bare Cu(100), ordered monolayer of the thiol C11H22S (R-SH → RS* + ½ H2, R = undec-10-enyl), 5.26 molecules per nm², 2 per cell; r²SCAN+rVV10 on rev-vdW-DF2 geometries (remark: not checked against measurements; without the metal adatoms that real thiolates bind); reaction energy per molecule relative to the uncoated surface and gas-phase molecules (negative = favorable) -2.54 eV